First-principles data

The (010) surface of MoAlB MAB phase [Cmcm] was studied in RPBE, where its RPBE adsorption energy of O equals -1.40 eV.
The (031) face of lanthanum scandium oxide (La2Sc2O5) [Imma, No. 74] was studied in DFT (r2SCAN), where its electron work function equals 2.9 eV.
The (011) face of Sr3Bi5 intermetallic [Fdd2, No. 43] was studied in RPBE (remark: on the Sr side of (011), next to Sr), where its RPBE energy barrier for CO2 dissociation from the molecularly adsorbed state equals 0.97 eV, its activation barrier Ea for dissociating gaseous CO2 on the surface, calculated with the RPBE functional equals 0.218 eV, its RPBE energy of CO2 fragments coadsorbed on neighboring sites equals -0.03 eV and its RPBE energy of the CO2 dissociation transition state relative to the gas-phase molecule and clean surface equals 0.22 eV.
The (001) surface of Hg4Te3S [I-42m] was studied in DFT (r2SCAN), where its surface formation energy equals 0.1 J m-2.